Computed values

compound & case & functional & remark & result \\
\hline
α-cristobalite SiO$_{2}$(101) with 4.9 single Si-OH groups per nm² & reaction O-SiH3* + N2O → O-SiH2(OH)* + N2 (oxidant's insertion; following O-H* + SiH3(NiPr2) → O-SiH3* + HNiPr2; the grafted Si is bonded to one O of the surface), 1.63 nm² surface cell & RPBE//r²SCAN+rVV10 & not checked against measurements & adsorption energy before reaction (negative if bound) 0.06 eV; energy of the separated products relative to the separated reactants -3.65 eV; energy change from the separated reactants to the separated products, at the energetically preferred site found -3.80 eV; product-complex energy relative to the separated reactants (products adsorbed, not yet desorbed) -3.54 eV; energy of desorption of the gaseous product -0.11 eV \\
Cl-passivated Si(110) & reaction GeH4(g) + Cl* → GeH3* + HCl(g) (exchange with a surface group; the two bonds swap partners) at a surface Si atom, 1.25 nm² surface cell & rev-vdW-DF2//r²SCAN+rVV10 & not checked against measurements; includes the strain of a crowded layer & adsorption energy before reaction (negative if bound) -0.16 eV; energy of the separated products relative to the separated reactants 0.48 eV; product-complex energy relative to the separated reactants (products adsorbed, not yet desorbed) 2.72 eV \\
clean Si(001)-(2×1) & reaction Ge2H6(g) → Ge2H5* + H* (dissociative adsorption; Ge2H5 goes to the Ge atom and H to the Si atom) at the two atoms of one dimer (bare Si and bare Ge), 2.36 nm² surface cell & HSE06-D3(BJ)//r²SCAN+rVV10 & not checked against measurements & adsorption energy before reaction (negative if bound) -0.97 eV; energy of reaction, from isolated reactants to product -2.62 eV \\